DFT results

Q: What does PET-OMAD-S (machine-learned potential) give for YCu2AlGa [Fmm2]?
A: The energy relative to the composition-weighted average of YCu2Ga2 and YCu2Al2 in their I4/mmm forms is -1.333 meV per atom.